{"compound": "beta-manganese monoboride", "system": "ε_biax = +1.5% in the (010) plane, all other strains zero", "method": "DFT (r2SCAN)", "net magnetic moment μ [μB per atom]": 1.1, "measured": "unstrained MnB (Pnma): saturation moment per atom 0.96 μB (extrapolated to 0 K)"}
{"compound": "tetragonal Ta-Pt-Ni compound Ta2Pt9Ni", "space_group": "P4/mmm", "method": "vdW-DF-cx", "net magnetic moment μ [μB per atom]": 0.0}
{"compound": "orthorhombic Mg-Hf-Ti-Pt compound Mg3HfTi2Pt6", "space_group": "Cmmm", "method": "hybrid DFT (HSE06)", "net magnetic moment μ [μB per atom]": 0.1}
{"compound": "TaTiCo6", "space_group": "Pmm2", "system": "+2% biaxial strain in the (001) plane, other dimensions held", "method": "DFT (r2SCAN)", "remark": "doubtful", "net magnetic moment μ [μB per atom]": 0.9}
{"compound": "tetragonal Hf-V-Co compound Hf3VCo4", "space_group": "P4/mmm", "system": "ε_biax = +2% in the (001) plane", "method": "HISS", "net magnetic moment μ [μB per atom]": 0.6}
{"compound": "orthorhombic BaMo2O4 (barium molybdenum oxide)", "space_group": "Imma", "method": "SCAN+rVV10", "net magnetic moment μ [μB per atom]": 0.0}
{"compound": "tetragonal PuRh2Si2 (plutonium rhodium silicide)", "space_group": "I4/mmm", "system": "ε_biax = +1% in the (100) plane", "method": "rVV10", "remark": "not the ground state", "net magnetic moment μ [μB per atom]": 1.1}
{"compound": "orthorhombic Nb-Co-Ni compound NbCo6Ni5", "space_group": "Cmmm", "method": "hybrid DFT (HSE06)", "net magnetic moment μ [μB per atom]": 1.4}
{"compound": "Sr2MnReO6", "space_group": "Fm-3m", "system": "at 4 GPa", "method": "DFT (r2SCAN)", "remark": "doubtful", "net magnetic moment μ [μB per atom]": 0.2, "measured": "Sr2MnReO6 (double perovskite, P21/c) at ambient pressure: saturation moment per atom 0.28 μB (4.2 K, at 5 T)"}
{"compound": "orthorhombic Fe-Sn compound Fe5Sn", "space_group": "Cmmm", "method": "MVS", "net magnetic moment μ [μB per atom]": 2.2}
{"compound": "tetragonal Sc-Co-Cu compound Sc4CoCu3", "space_group": "P4/mmm", "method": "DFT (r2SCAN)", "net magnetic moment μ [μB per atom]": 0.1}
{"compound": "tetragonal Mn-Rh-Cu compound MnRh5Cu2", "space_group": "I4/mmm", "system": "ε_biax = +1.6% in the (100) plane", "method": "DFT (r2SCAN)", "net magnetic moment μ [μB per atom]": 0.3}